First-principles data

When the reaction Sn (second layer) + Si (top layer) → Sn (top layer) + Si (second layer) (direct exchange between the top two layers; the two bonded atoms swap places directly, with no adatom or vacancy to help) on Si(001)-(2×1)-H surface with the in-plane lattice strained +1.5% from its unstrained value (slab model with a 2.44 nm² lateral cell) is calculated with r²SCAN+rVV10 (remark: not checked against measurements), the reaction energy is 0.11 eV.
When C2H2* → 2 CH* on Rh(211) is calculated with RPBE//rev-vdW-DF2 (remark: not checked against measurements), the reaction energy E_rxn, non-interacting separate adsorbates is -0.23 eV.
We ran RPBE//rev-vdW-DF2 on the reaction RuF* → Ru* + F* on Ru(0001) precovered with 23.6 B per nm² (1.02 nm² cell) (remark: this method puts whole depositions too far uphill; the surface itself rearranges; the layer rearranges into a lower form than its reference; the layer has a lower arrangement that the search missed; the search may have missed a lower arrangement of the layer) and found that its reaction energy E_rxn, non-interacting separate adsorbates is -0.72 eV.
We ran RPBE//rev-vdW-DF2 on decomposition of adsorbed SiF(CH3)3 to adsorbed SiF(CH3)2 and adsorbed CH3 on the Mo(110) surface (remark: not checked against measurements) and found that its reaction energy E_rxn, non-interacting separate adsorbates is -0.40 eV.
When the reaction O-H* + Hf(NMe2)4 → O-Hf(NMe2)3* + HNMe2 (Hf(NMe2)4 = tetrakis(dimethylamido)hafnium) at a full inhibitor layer of methanesulfonic acid (bound by MeSO3H + OH* → CH3SO3* + H2O; 3.4 per nm²), less one molecule per cell, on OH-terminated amorphous SiO2 (4.1 OH nm⁻²) (1.45 nm² of surface per supercell) is calculated with r²SCAN+rVV10 (remark: not checked against measurements; one patch of a glass that a learned potential made; the slab has a lower form), the ΔE, separated reactants → adsorbed products is -1.11 eV and the reaction energy including product desorption, relative to the separated reactants is -0.60 eV.
We ran RPBE//rev-vdW-DF2 on the reaction CH3CH(CH)NC(CH3)NCH(CH3)CH3* + O* → CH3CH(CH)NC(CH3)NCH(CH2)CH3* + OH* on Co(0001) (remark: not checked against measurements) and found that its reaction energy E_rxn, non-interacting separate adsorbates is 0.63 eV.
We ran r²SCAN+rVV10 on the reaction HfCl4 → HfCl3* + Cl* at a full inhibitor layer of butanethiol (bound by BuSH → C4H9S* + ½ H2; 5.4 per nm²), less one molecule per cell, on bare (111) face of platinum (1.67 nm² of surface per supercell) (remark: not checked against measurements; the inhibitors move aside, over an unknown barrier) and found that its ΔE, separated reactants → adsorbed products is -0.89 eV.
We ran rev-vdW-DF2 on the reaction Mo(CH3NCH2)(N(CH3)2)3* → Mo(N(CH3)2)3* + CH3NCH2* on Si-terminated hexagonal MoSi2(10-11) (remark: this method puts whole depositions too far uphill) and found that its reaction energy E_rxn, non-interacting separate adsorbates is -1.16 eV.